Simulation summary

formula; space group; case; theory; remark; result; measured
tetragonal yttrium disilicide; -; +2.4% biaxial strain parallel to (001); DFT-PBEsol; -; calculated band gap 0.00 eV; unstrained YSi2 (phase not stated): band gap = 0 eV (metallic, no gap)
monoclinic CoFe2Ni3; Cm, no. 8; -; MACE-MPA-0 (machine-learned potential); -; formation energy -0.02 eV/atom; -
CaV2In4; I4/mmm; -; DFT-r2SCAN; not the ground state; "density 6.583 g/cm³; mean distance to the nearest neighbour 2.930 Å; lattice constant a 7.280 Å; lattice constant c 5.723 Å; mean distance from the V site to its 10 nearest neighbours 2.963 Å"; -
orthorhombic copper(II) tantalate (CuTa2O6); Cmmm, no. 65; -; PET-OMat-S (machine-learned potential); -; volume 11.8 Å³/atom; -
trigonal Pb2SrTe3; P-3m1, no. 164; -; DFT (LDA); -; "elastic constant C13 36.82 GPa; elastic constant C33 66.06 GPa; elastic constant C44 42.20 GPa; Poisson's ratio (Hill average) 0.267; longitudinal speed of sound in a polycrystal 3.300 km/s; transverse speed of sound in a polycrystal 1.860 km/s"; -
RbAuTeSe2; C2/c; on the lattice of CsAuTeSe2; DFT-HSE06; -; calculated band gap 1.29 eV; -
Sr2FePtO6; R-3; on the lattice of Ca2FePtO6; DFT-PBEsol; -; "density of states within about 0.2 eV of the Fermi level 0.265 states/eV per atom; spin polarisation near the Fermi level 57.66 %; largest spin moment on one atom 2.722 μB"; -
orthorhombic GaHf2Nb; Cmcm, no. 63; -; optPBE-vdW; -; density of states within about 0.2 eV of the Fermi level 0.839 states/eV per atom; -
trigonal Co2La9Sn3; P-3m1, no. 164; -; DFT-PBEsol; -; density of states within about 0.4 eV of the Fermi level 0.853 states/eV per atom; -
C50H48N6S2; P-1; -; rVV10; -; "shear modulus (Hill average) 3.89 GPa; Young's modulus (Hill average) 10.41 GPa; Poisson's ratio (Hill average) 0.336"; -
cubic BaCdNaSb; F-43m, no. 216; -; DFT-PBEsol; doubtful; "mean electronic relative permittivity 29.82; long-wavelength refractive index (mean over directions) 5.460"; -
HfMnAu6; C2/m; +2.4% uniaxial strain along [010]; DFT-PBEsol; -; net magnetic moment 0.53 μB/atom; -
tetragonal Fe4IrRhSi2; P-4m2, no. 115; -; DFT (LDA); -; net magnetic moment 1.12 μB/atom; -
rhombohedral Bi2O8Sr3; R-3m, no. 166; -; DFT-PBEsol; -; calculated band gap 1.13 eV; -
cubic barium vanadium sulfide (BaVS3); Pm-3m, no. 221; -; DFT-r2SCAN; doubtful; largest spin moment on one atom 1.213 μB; -
Mg5S3Se2; Immm; -; PBE0; -; calculated band gap 3.60 eV; -
tetragonal IrPd2; I4/mmm, no. 139; -; DFT-PBEsol; -; elastic Debye temperature 345.2 K; -
monoclinic CoNiSi2; P21, no. 4; +3.6% biaxial strain parallel to (010); DFT-r2SCAN; -; "lattice constant a 4.569 Å; lattice constant b 4.293 Å; lattice constant c 4.579 Å; density 6.426 g/cm³; mean distance to the nearest neighbour 2.305 Å; shortest distance from Ni to its first shell of neighbours 2.312 Å"; -
Zr2NbFe2; Immm; -; DFT-PBEsol; -; elastic Debye temperature 261.5 K; -
CH5NS2; Pc; at 4 GPa; r²SCAN+D3(BJ); -; volume 10.6 Å³/atom; -
tetragonal silver thiogallate; -; +3.6% equibiaxial strain in (100), other strain components zero; DFT-PBEsol; -; calculated smallest direct gap 0.734 eV; unstrained AgGaS2 (chalcopyrite, I-42d): band gap = 2.75 eV
TiRu3; Pm-3m; -; PET-OMat-S (machine-learned potential); -; formation energy -0.17 eV/atom; -
tetragonal CoPt2; I41/amd, no. 141; opposite spins on successive (110) layers; DFT-r2SCAN; -; "density of states within about 0.4 eV of the Fermi level 1.495 states/eV per atom; largest spin moment on one atom 2.188 μB; energy relative to the ferromagnetic start 382.3 meV per Co atom"; -
La5As4Bi; I4/mmm; -2% uniaxial strain along [110]; v2-sregTM; -; density of states within about 0.2 eV of the Fermi level 0.076 states/eV per atom; -